DFT results

PBEsol gives a (1 0 0) slab of Ca$_2$Sc$_2$Sb$_2$P in No. 139 (d$_{slab}$ = 4.8 Å) a work function φ of 3.00 eV.